compound, symmetry, case, theory, Np isomer shift δ (vs. NpAl2) [mm/s]
NpCr2Si2C, P4/mmm, 237Np Mössbauer spectrum, r2SCAN, 12